According to SCAN, the H_i^{0} defect in rhombohedral zirconium tantalum carbide (ZrTaC2) in R-3m (supercell of 28 atoms) has a DOS within ~0.4 eV of E_F of 0.260 states/eV per atom.
At the DFT (PBEsol) level, the N_i^{0} defect in hexagonal LaGa2 intermetallic in P6/mmm (supercell of 24 atoms) shows a DOS within ~0.4 eV of E_F of 0.465 states/eV per atom.
At the DFT (PBE) level, hexagonal ordered W0.6Mo0.4N in P-6m2 shows a DOS within ~0.4 eV of E_F of 0.532 states/eV per atom.
According to DFT-LDA, hexagonal TaSSe in P6_3mc (remark: doubtful) has a DOS within ~0.4 eV of E_F of 0.635 states/eV per atom.
At the DFT (PBEsol) level, diamond-cubic Ge in Fd-3m shows a DOS within ~0.4 eV of E_F of 0.039 states/eV per atom.
At the AM05 level, TiFe in Pm-3m shows a DOS within ~0.4 eV of E_F of 0.446 states/eV per atom.
At the DFT (PBE) level, monoclinic Li2Zn intermetallic in Cm shows a DOS within ~0.4 eV of E_F of 0.376 states/eV per atom.
At the r2SCAN meta-GGA level, the Zr_Ti defect in orthorhombic titanium niobium boride (TiNbB2) in Amm2 (1 out of 7) shows a DOS within ~0.4 eV of E_F of 0.378 states/eV per atom.